| Compound | Symmetry | Method | Result |
|---|---|---|---|
| LiTlCdO3 | P2_1/m, #11 | r2SCAN shifted to the HSE06 gap | refractive index n_b at 589 nm 2.45; RI at 589 nm (vibration direction 6° from a) 2.46; refractive index at 589 nm for light polarized nearly perpendicular to the ab plane 2.68 |
| PrCuSb2 | P4/nmm, #129 | DFT (r2SCAN) | mean Bader charge on praseodymium atoms 1.53 e; mean Bader charge on copper atoms -0.08 e; mean Bader charge on antimony atoms -0.73 e |
| YRhZn2 | Cmcm, #63 | DFT (r2SCAN) | mean Bader charge on yttrium atoms 1.67 e; mean Bader charge on rhodium atoms -1.28 e; mean Bader charge on zinc atoms -0.20 e |
| sodalite-type Ca4Al6O12S | I-43m, #217 | DFT (r2SCAN) | band gap pressure coefficient 63.9 meV/GPa; theoretical volume deformation potential of the band gap a_V -6.11 eV; theoretical logarithmic volume derivative of the minimum direct bandgap -6.11 eV; bulk modulus −V(∂P/∂V) 95.6 GPa |
| Cs2CoBr4 | P2_1/m, #11 | r2SCAN+U+rVV10 shifted to the HSE06 gap | direct absorption edge (α = 1 μm⁻¹) 4.30 eV; theoretical energy difference ΔE (absorption onset minus band gap) 0.06 eV; direct absorption edge (α = 10 μm⁻¹) 4.44 eV; α_direct at λ = 589 nm 0.00 per μm; ideal solar cell efficiency for a 0.5 μm thick absorber with direct absorption only 0.0 % |
| Cs2CuBr7 | I4/mmm | r2SCAN+rVV10 | VB1–VB2 splitting 0.00 eV |
| C26H30Co2N16O6 | P-1, #2 | r2SCAN+rVV10 | m_h* (∥ a) 6.4 m_0 |
| RbInZrBr6 | P-31c, #163 | r2SCAN+rVV10 | electric field gradient V_zz at Br 12.0 ×10²¹ V/m²; asymmetry parameter of the electric field gradient at Br 0.75; magnitude of the Br quadrupole coupling constant 89.2 MHz; frequency of the uppermost Br NQR line 48.6 MHz |